Computed values

Cl<sub>5</sub>Hg<sub>2</sub>U in I4/mmm by r2SCAN+rVV10 -> average QTAIM atomic volume of Hg 34.3 Å^3, average QTAIM atomic volume of U 18.4 Å^3, average QTAIM atomic volume of Cl 32.0 Å^3
Cu<sub>2</sub>HfPd<sub>9</sub> in P4/mmm by r2SCAN meta-GGA -> average QTAIM atomic volume of Hf 12.0 Å^3, average QTAIM atomic volume of Pd 15.8 Å^3, average QTAIM atomic volume of Cu 11.5 Å^3
Ga<sub>2</sub>OSc<sub>4</sub> in I4/mmm by r2SCAN meta-GGA -> average QTAIM atomic volume of Sc 12.2 Å^3, average QTAIM atomic volume of Ga 34.3 Å^3, average QTAIM atomic volume of O 11.7 Å^3
AlO<sub>4</sub>V in I-4 by r2SCAN meta-GGA -> average QTAIM atomic volume of Al 3.6 Å^3, average QTAIM atomic volume of V 7.6 Å^3, average QTAIM atomic volume of O 19.8 Å^3
Dy<sub>2</sub>(SO<sub>3</sub>)<sub>2</sub>(SO<sub>4</sub>)·2H<sub>2</sub>O in C2/c by r2SCAN meta-GGA -> average QTAIM atomic volume of Dy 13.0 Å^3, average QTAIM atomic volume of H 1.9 Å^3, average QTAIM atomic volume of S 10.1 Å^3, average QTAIM atomic volume of O 14.9 Å^3
CaF<sub>8</sub>LiW in I-4 by r2SCAN+U -> average QTAIM atomic volume of Li 3.1 Å^3, average QTAIM atomic volume of Ca 11.4 Å^3, average QTAIM atomic volume of W 8.9 Å^3, average QTAIM atomic volume of F 13.7 Å^3
BeS<sub>2</sub>Zn in I-42d by r2SCAN meta-GGA -> average QTAIM atomic volume of Zn 12.7 Å^3, average QTAIM atomic volume of Be 2.0 Å^3, average QTAIM atomic volume of S 26.2 Å^3
La<sub>12</sub>Si<sub>5</sub>Zn in Immm by r2SCAN meta-GGA -> average QTAIM atomic volume of La 29.6 Å^3, average QTAIM atomic volume of Zn 38.2 Å^3, average QTAIM atomic volume of Si 29.8 Å^3
AgCrHfS<sub>4</sub> in P2 by r2SCAN meta-GGA -> average QTAIM atomic volume of Ag 19.2 Å^3, average QTAIM atomic volume of Cr 9.7 Å^3, average QTAIM atomic volume of Hf 12.0 Å^3, average QTAIM atomic volume of S 25.6 Å^3
O<sub>8</sub>S<sub>2</sub>Ti in R3 by r2SCAN meta-GGA -> average QTAIM atomic volume of Ti 6.9 Å^3, average QTAIM atomic volume of S 3.6 Å^3, average QTAIM atomic volume of O 15.8 Å^3
S<sub>4</sub>Tl<sub>2</sub>UY in P2/m by r2SCAN+rVV10 -> average QTAIM atomic volume of Tl 29.9 Å^3, average QTAIM atomic volume of Y 14.7 Å^3, average QTAIM atomic volume of U 20.9 Å^3, average QTAIM atomic volume of S 29.0 Å^3
PSe<sub>5</sub>Zr<sub>4</sub> in C2/m by r2SCAN meta-GGA -> average QTAIM atomic volume of Zr 13.8 Å^3, average QTAIM atomic volume of P 23.8 Å^3, average QTAIM atomic volume of Se 30.6 Å^3
Nb<sub>3</sub>V<sub>5</sub> in Cmmm by r2SCAN meta-GGA -> average QTAIM atomic volume of Nb 17.7 Å^3, average QTAIM atomic volume of V 13.6 Å^3
Y2Sc4Au3C3 in C2/c by r2SCAN meta-GGA -> average QTAIM atomic volume of Y 15.5 Å^3, average QTAIM atomic volume of Sc 10.3 Å^3, average QTAIM atomic volume of Au 28.2 Å^3, average QTAIM atomic volume of C 18.4 Å^3
SrZrF6 in R-3m by r2SCAN meta-GGA -> average QTAIM atomic volume of Sr 17.3 Å^3, average QTAIM atomic volume of Zr 9.8 Å^3, average QTAIM atomic volume of F 14.4 Å^3
CdCsNpSe<sub>3</sub> in Cmcm by r2SCAN+rVV10 -> average QTAIM atomic volume of Cs 38.5 Å^3, average QTAIM atomic volume of Cd 20.3 Å^3, average QTAIM atomic volume of Np 22.1 Å^3, average QTAIM atomic volume of Se 37.7 Å^3
CoFe<sub>5</sub>Ge<sub>6</sub> in P2/m by r2SCAN meta-GGA -> average QTAIM atomic volume of Fe 11.2 Å^3, average QTAIM atomic volume of Co 11.5 Å^3, average QTAIM atomic volume of Ge 17.7 Å^3
Na3CeF8 in Pm-3m by r2SCAN meta-GGA -> average QTAIM atomic volume of Na 8.0 Å^3, average QTAIM atomic volume of Ce 14.7 Å^3, average QTAIM atomic volume of F 15.1 Å^3
ordered Na<sub>0.8</sub>Li<sub>0.2</sub>Cl in C2/m by r2SCAN meta-GGA -> average QTAIM atomic volume of Na 9.0 Å^3, average QTAIM atomic volume of Li 4.0 Å^3, average QTAIM atomic volume of Cl 34.0 Å^3
C40 Ge<sub>2</sub>Ta by r2SCAN meta-GGA -> average QTAIM atomic volume of Ta 14.8 Å^3, average QTAIM atomic volume of Ge 16.7 Å^3
As<sub>2</sub>Bi<sub>2</sub>MnNi<sub>7</sub> in I4/mmm by r2SCAN meta-GGA -> average QTAIM atomic volume of Mn 10.5 Å^3, average QTAIM atomic volume of Ni 12.8 Å^3, average QTAIM atomic volume of Bi 24.2 Å^3, average QTAIM atomic volume of As 20.4 Å^3
manganese(II) carbonate in P2/c by r2SCAN+U -> average QTAIM atomic volume of Mn 10.5 Å^3, average QTAIM atomic volume of C 3.0 Å^3, average QTAIM atomic volume of O 13.3 Å^3
BaPt<sub>4</sub>Zn<sub>6</sub> in P-6m2 by r2SCAN meta-GGA -> average QTAIM atomic volume of Ba 23.4 Å^3, average QTAIM atomic volume of Pt 22.6 Å^3, average QTAIM atomic volume of Zn 13.1 Å^3
FrBa2Cr2F11 in I4/mmm by r2SCAN+U -> average QTAIM atomic volume of Fr 40.4 Å^3, average QTAIM atomic volume of Ba 23.1 Å^3, average QTAIM atomic volume of Cr 7.5 Å^3, average QTAIM atomic volume of F 14.9 Å^3
Ag<sub>2</sub>Br<sub>8</sub>CsRu in P-1 by r2SCAN+rVV10 -> average QTAIM atomic volume of Cs 39.4 Å^3, average QTAIM atomic volume of Ag 20.8 Å^3, average QTAIM atomic volume of Ru 13.8 Å^3, average QTAIM atomic volume of Br 32.2 Å^3
BaCrRbS<sub>4</sub> in P2<sub>1</sub>/m by r2SCAN+rVV10 -> average QTAIM atomic volume of Rb 27.7 Å^3, average QTAIM atomic volume of Ba 25.9 Å^3, average QTAIM atomic volume of Cr 9.9 Å^3, average QTAIM atomic volume of S 31.9 Å^3
O<sub>7</sub>Pt<sub>2</sub>Zn<sub>2</sub> in Fd-3m by r2SCAN meta-GGA -> average QTAIM atomic volume of Zn 9.6 Å^3, average QTAIM atomic volume of Pt 11.8 Å^3, average QTAIM atomic volume of O 10.8 Å^3
MnNb<sub>2</sub>S<sub>6</sub> in C2/m by r2SCAN+rVV10 -> average QTAIM atomic volume of Mn 12.3 Å^3, average QTAIM atomic volume of Nb 11.9 Å^3, average QTAIM atomic volume of S 23.2 Å^3
B<sub>2</sub>BeNa<sub>2</sub>O<sub>5</sub> in C2/c by r2SCAN meta-GGA -> average QTAIM atomic volume of Na 8.3 Å^3, average QTAIM atomic volume of Be 1.4 Å^3, average QTAIM atomic volume of B 1.6 Å^3, average QTAIM atomic volume of O 16.3 Å^3
Br<sub>7</sub>Tb<sub>6</sub> in C2/m by r2SCAN+rVV10 -> average QTAIM atomic volume of Tb 24.6 Å^3, average QTAIM atomic volume of Br 33.6 Å^3
CuPdPt<sub>2</sub> in R-3m by r2SCAN meta-GGA -> average QTAIM atomic volume of Pd 14.3 Å^3, average QTAIM atomic volume of Pt 16.2 Å^3, average QTAIM atomic volume of Cu 10.7 Å^3
BaH<sub>6</sub>Ni in R-3m by r2SCAN meta-GGA -> average QTAIM atomic volume of Ba 26.0 Å^3, average QTAIM atomic volume of Ni 11.7 Å^3, average QTAIM atomic volume of H 8.3 Å^3